* Cu₂S (space group P4₃2₁2, tetragonal), (001) slab, 10.4 Å film: DFT-PBEsol E_vac − E_CBM 3.6 eV; vs experiment: Cu2S (P21/c): electron affinity = 4.2 eV (p-type)